Ni6BSn2 (Fm-3m)
functional: MACE-MPA-0 (machine-learned potential)
longitudinal wave velocity of the polycrystalline aggregate: 5.019 km/s
polycrystalline transverse sound velocity: 2.424 km/s
Debye temperature from elastic constants: 351.6 K

indium palladium bismuth antimonide InPd4Bi2Sb (Imm2)
functional: PBEsol
longitudinal wave velocity of the polycrystalline aggregate: 3.688 km/s
polycrystalline transverse sound velocity: 1.570 km/s
Debye temperature from elastic constants: 191.7 K

Co-Fe-In compound Co2FeIn (Immm)
functional: PBEsol
longitudinal wave velocity of the polycrystalline aggregate: 5.445 km/s
polycrystalline transverse sound velocity: 2.724 km/s
Debye temperature from elastic constants: 389.6 K

yttrium iridium oxide Y2Ir2O7 (Fd-3m)
functional: SevenNet-l3i5 (machine-learned potential)
longitudinal wave velocity of the polycrystalline aggregate: 5.927 km/s
polycrystalline transverse sound velocity: 3.002 km/s
Debye temperature from elastic constants: 434.0 K

Sc-Ta-Ru-Fe compound ScTaRuFe (F-43m)
functional: PET-OMat-S (machine-learned potential)
longitudinal wave velocity of the polycrystalline aggregate: 5.414 km/s
polycrystalline transverse sound velocity: 2.967 km/s
Debye temperature from elastic constants: 396.3 K

aluminum indium arsenide Al2InAs3 (Cmc2_1)
functional: PBEsol
longitudinal wave velocity of the polycrystalline aggregate: 5.004 km/s
polycrystalline transverse sound velocity: 2.753 km/s
Debye temperature from elastic constants: 315.0 K

CsRbNbVN4 (F-43m)
functional: r2SCAN
longitudinal wave velocity of the polycrystalline aggregate: 6.017 km/s
polycrystalline transverse sound velocity: 2.935 km/s
Debye temperature from elastic constants: 363.2 K

BaSr3CaZn (I4/mmm)
functional: PBEsol
longitudinal wave velocity of the polycrystalline aggregate: 2.982 km/s
polycrystalline transverse sound velocity: 1.748 km/s
Debye temperature from elastic constants: 165.1 K

H4NCl (P-43m)
functional: vdW-DF3-opt2
longitudinal wave velocity of the polycrystalline aggregate: 5.520 km/s
polycrystalline transverse sound velocity: 3.107 km/s
Debye temperature from elastic constants: 492.0 K
experiment: H4NCl (CsCl type, Pm-3m): Debye temperature = 268 K (298 K, diffraction, X-ray Debye-Waller factors)

In5GaPAs5 (Cm)
functional: SevenNet-0 (machine-learned potential)
longitudinal wave velocity of the polycrystalline aggregate: 3.745 km/s
polycrystalline transverse sound velocity: 1.957 km/s
Debye temperature from elastic constants: 214.8 K

Mn-Fe-Co compound MnFe2Co (P-6m2)
functional: PBEsol
longitudinal wave velocity of the polycrystalline aggregate: 6.993 km/s
polycrystalline transverse sound velocity: 4.263 km/s
Debye temperature from elastic constants: 650.5 K

Rh-Pt-Zn compound RhPt2Zn (R-3m)
functional: PBEsol
longitudinal wave velocity of the polycrystalline aggregate: 4.712 km/s
polycrystalline transverse sound velocity: 2.341 km/s
Debye temperature from elastic constants: 322.9 K